4H-SiC, vanadium substitutional on Si adjacent to a P substitutional on Si, 4H polytype, charge 0, spin 1, on the quasi-cubic site of Si and the quasi-cubic site of Si, about C1 symmetry, nucleus: Si with 4 C at 1.83 to 1.93 Å, 3.08 Å from the atom with the most spin by r2SCAN on HSE06 geometries (remark: the isotropic part lacks core polarization) → isotropic hyperfine constant a(²⁹Si) -21.2 MHz, b(²⁹Si) (A∥ = a + 2b) -0.76 MHz